Computed values

Si(100)-(2×1), with one H on each dimer atom, S atom (in O2S; bonded to 2 O, and to Si of the surface) of reacted SO2 (inserted into a surface Si-Si bond), coverage 0.85 per nm²; PBEsol ΔSCF on r2SCAN+rVV10 geometries (remark: its lab check passed, but had no case like this; other products may be lower; less sure, as electrons probably drifted into a level that the hole pulls down); sulfur 2p3/2 ionisation energy referred to the adsorbate-free surface's vacuum level after calibration against a single measured line: 169.85 eV
(2×2)-O_hcp/Ru(0001) at θ_O = 0.25, surface O atom (bonded to Ru, and to B of the adsorbate; 0.9 Å above the adsorbate-free surface's top heavy atom) beside reacted BH3 (split into BH2 (on O and Ru) and H (on Ru)), adsorbed at a surface density of 0.99 × 10¹⁴ per cm²; PBEsol ΔSCF on r2SCAN+rVV10 geometries (remark: its lab check passed, but had no case like this; other products may be lower); BE(O 1s) relative to the Fermi edge with single-line experimental calibration: 529.58 eV
gaseous SiH(OMe), name: hydrido(methoxo)silicon; PBE0-D3(BJ)//ωB97X-D3(BJ) (remark: not checked against measurements); VIE: 8.85 eV; adiabatic ionization energy: 8.29 eV; vertical first electron affinity: 0.32 eV; adiabatic electron affinity (AEA): 0.51 eV; vertical photodetachment energy of the anion: 0.65 eV
(0001) surface of cobalt with one adatom, reaction CoCl2(CO)* → CoCl2(CO)(g) at the added Co atom (originally bonded to 3 Co), 1.31 nm² slab cell; RPBE//r2SCAN+rVV10 (remark: not checked against measurements; a state may be metastable; another spin state is close in energy); etch product desorption energy: 1.95 eV
otherwise H-covered 4H-SiC(0001), reaction SiCl3CH3(g) → SiCl2CH3* + Cl* (dissociative adsorption) at two neighbouring top atoms (bare Si and bare Si), 0.98 nm² cell; transition-state theory on RPBE//r2SCAN+rVV10 (remark: r2SCAN+rVV10 missed its lab check on barriers; a spin crossing wasn't calculated; its electronic state is in doubt); log10 of the reaction rate per free site in s⁻¹ from the gas at 1 Torr and 1100 °C: -1.7; log10 of the reaction rate per free site in s⁻¹ from the gas at 1 Torr and 1350 °C: -1.2; log10 of the reaction rate per free site in s⁻¹ from the gas at 1 Torr and 1600 °C: -0.8
W (tungsten) (Im-3m, cubic), unsupported 0.67-nm-thick nanosheet with (110) faces, made, 3 atomic layers thick, top surface covered by an ordered hydrogen overlayer at 7 atoms nm⁻²; r²SCAN (remark: not checked against measurements); energy of adsorption per hydrogen atom from 1/2 H2, negative when bound, neglecting zero-point vibrations: -0.86 eV
gas-phase dissociative ionization e⁻ + nBuOH → nPr⁺ (rearranged) + CH2OH + 2 e⁻, parent molecule: 1-butanol; PBE0-D3(BJ)//ωB97X-D3(BJ); thermochemical threshold at 0 K: 10.68 eV
elementary step Ir(CH2CHCH2)2(CH2CCH2)* → Ir(CH2CHCH2)2* + CH2CCH2* on Si-terminated IrSi(011) (b < a < c setting); harmonic transition-state theory on rev-vdW-DF2 (remark: this method missed its lab check on barriers; the barrier may be far too high, as the path may not begin at the reactant's lowest pose; no saddle was found on the path); log10 k_fwd (s⁻¹) at 200 °C: 5.0; log10 k_fwd (s⁻¹) at 300 °C: 6.8; log10 k_fwd (s⁻¹) at 400 °C: 8.0; log10 of the backward rate constant in site⁻¹ s⁻¹ at 300 °C and unit coverages: 6.4
surface step Ta(CH3)F4* + H* ⟶ TaF4* + CH4* on Al3Ta(110) terminated by Al; harmonic transition-state theory on rev-vdW-DF2 (remark: this method missed its lab check on barriers); log10 of the backward rate constant in site⁻¹ s⁻¹ at 300 °C and unit coverages: 0.2
beta-Ga2O3 (C2/m), N on O's site, on the O site with 3 Ga neighbours at a mean 1.91 Å, net spin 0 μB at charge +3 and 1 μB at charge +2, in a metastable form at charge +3; HISS (remark: one charge is never the lowest (negative U); a lower electronic state was found; the host also self-traps holes; such values missed their lab check); vertical absorption energy for exciting a valence band electron to the defect at charge +3: 2.87 eV
fluorine incorporated in place of oxygen in an amorphous In-Ga-O network (In-to-Ga ratio of 3 to 1); DD-PBE0 (remark: a learned potential made the glass; not checked against measurements; some sites trap no further electrons; some of its traps are shallow in r2SCAN, and may ionise in a larger cell); SD of the (+1/-1) CTL over sites: 0.39 eV
first transition state in the aqueous cleavage of the Ge-Si bond of Ge(SiH3)(OH)2-SiH3 (a cluster model of SiGe) by HF2⁻ with NH4⁺, 3 further explicit waters, etchant at 1 mol/L, its parts already together, associative path; at this point: Ge-F forms; B3LYP-D4/C-PCM; Ge-Si bond distance (bond to the leaving group): 2.405 Å; modulus of the imaginary frequency ωi: 51 1/cm; germanium–fluorine separation along the forming bond: 2.773 Å; angle between the incoming and leaving groups at the reaction center: 89 °
β-Mo2N(001) surface reaction MoO2(NH2)Cl(ad) + H(ad) → MoO2(NH2)(ad) + HCl(ad) (Mo/N termination); rev-vdW-DF2 (remark: this method missed its lab check; probably too high; only an estimate, as no saddle converged; the top lies below the separated reactants or products); ETS − EIS, with the reactants adsorbed separately as the initial state: 2.37 eV
gaseous Si(NH2)(OMe)2⁻, singlet, anion of: amidodimethoxosilicon; ωB97X-D3(BJ); interatomic distance d(Si-N): 1.807 Å; minimum center–ligand bond length r(Si–O): 1.738 Å; largest Si–O separation between centre and ligand: 1.763 Å; θ_min(N–Si–O): 94 °; ∠(N–Si–O)_max: 102 °; oxygen–silicon–oxygen angle: 98 °
Rh (rhodium) (Fm-3m, cubic), under uniaxial strain perpendicular to (100), in-plane lattice parameters fixed; r²SCAN (remark: run without spin, though a magnetic state lies lower at the highest stress; past the first instability in r2SCAN); true tensile stress σ at ε = 12%: 35.3 GPa; true tensile stress σ at ε = 15%: 39.3 GPa; true tensile stress σ at ε = 18%: 41.4 GPa; true tensile stress σ at ε = 21%: 42.3 GPa; true tensile stress σ at ε = 24%: 42.4 GPa; true tensile stress σ at ε = 27%: 42.1 GPa
H interstitial in amorphous In-Zn-O (In:Zn = 2:1), S4 (168-atom structural model); HSE06 + transition-state theory with r2SCAN prefactors (remark: a learned potential made the glass; the activation energy is too high, to judge by measurements); activation energy of diffusion for the defect in the +1 charge state, 100–400 °C: 1.34 eV; log10 of the diffusion pre-exponential factor D0 in cm²/s, charge state +1, 100 to 400 °C: -1.5
a-InGaZnO4, one He atom, at the minimum-energy site of one simulation cell, centre 1.87 Å from the closest atom of the guest-free glass, closest contact He···O = 2.38 Å; PBE0-D3(BJ) on r2SCAN+rVV10 geometries (remark: not checked against measurements; a learned potential made the glass; bonds of the glass change); insertion energy (from the gas phase, negative when bound): 0.44 eV
(10-10)-oriented AlN whose outermost Al atoms each carry one OH and whose outermost N atoms each carry one H, surface O atom (bonded to 2 H and Al; donating an H bond to Cl, donating an H bond to O; 0.1 Å above the adsorbate-free surface's top heavy atom) beside reacted SiCl4 (split into Cl3Si (on O) and Cl (with no bond to the surface)), adsorbed at a surface density of 1.08 × 10¹⁴ per cm²; PBEsol ΔSCF on r2SCAN+rVV10 geometries (remark: its lab check passed, but had no case like this; the surface is metastable, as it has a lower form; other products may be lower); oxygen 1s ionisation energy referred to the adsorbate-free surface's vacuum level after calibration against a single measured line: 538.24 eV
amorphous Ga-Zn oxide (Ga:Zn = 1:1), Zn atom (bonded to 4 O; 1.83 Å from the defect) at an O vacancy (charge 0; the missing O was bonded to 1 Ga and 3 Zn; nearest metals Ga at 1.6 Å, Zn at 1.8 Å, Zn at 2.5 Å, Zn at 2.7 Å and Ga at 3.6 Å); r²SCAN (remark: such values missed their lab check; a learned potential made the glass); ⁶⁷Zn quadrupole coupling constant (C_Q): 20.5 MHz; quadrupolar asymmetry: 0.78
monoclinic (P21/c) Hf0.5Zr0.5O2 with Ce on 6.25% of the cation sites, clamped to the polar phase's (111) plane at +1% biaxial strain, in its own lowest orientation, one quasi-random Hf15Zr15Ce2O64 cell; r2SCAN+rVV10 (remark: not checked against measurements); min(apc, bpc, cpc): 4.964 Å; median of the three pseudocubic lattice parameters: 5.105 Å; longest cell edge in the pseudocubic setting: 5.320 Å
beryllium–ruthenium neutral-atom pair in isolation, lowest-lying state found, taken as positive with the positive pole at Ru; scalar-relativistic r2SCAN; dipole moment at a separation of 1.5 Å: 1.45 D; dipole moment at a separation of 1.6 Å: 1.54 D; dipole moment at a separation of 1.8 Å: 1.74 D
SiH4 adsorbed on Mo(110) with an Cl precoverage of 8.9 nm⁻², slab cell with a surface area of 1.12 nm²; r2SCAN+rVV10//rev-vdW-DF2 (remark: a rough estimate, and no saddle); ΔE_pen of the molecule through the layer, relative to the free gas-phase molecule: 0.68 eV
bond-breaking step that turns adsorbed CHCCHCCH into adsorbed CHCCHCC plus hydrogen adatom on Al/Ir-terminated IrAl(110); RPBE//rev-vdW-DF2 (remark: a much lower path may exist); intrinsic activation energy of the surface step, from the adsorbed reactant: 1.25 eV
monoclinic HfO2 (P21/c), C on O's site next to interstitial H, on the O site with 4 Hf neighbours at a mean 2.20 Å, net spin 1 μB at charge -2 and 0 μB at charge -3; HSE06 (remark: one charge is never the lowest (negative U); the pair isn't bound at some charges; such energies were too low in their lab check); vertical luminescence energy for conduction-band electron capture, initial defect charge -2: 1.58 eV; vertical photoionization energy for electron emission from charge state -3: 3.52 eV